DFT results

crystal & symmetry & system & functional & result \\
\hline
rhombohedral Ni$_{2}$Co$_{3}$Si$_{10}$ & R-3m & gold on the nickel site, 16.7% Au & PBEsol & N(E) within ~0.4 eV of E$_{F}$ 0.231 states/eV per atom \\
hexagonal Sn$_{3}$CuZr$_{5}$ & P6$_{3}$/mcm & neutral copper self-interstitial, 36-atom cell, from the pure elements & PBE & E$_{form}$ 2.05 eV \\